Computed values

[r²SCAN] As substituting for Si at the Σ5 (210)[001] symmetric tilt grain boundary in diamond-cubic Si, substituting on the most open Si site, charge +1, one solute atom per 0.99 nm² (remark: not checked against measurements; no finite-size charge correction): segregation energy from a substitutional site in bulk Si (negative if bound) = 0.04 eV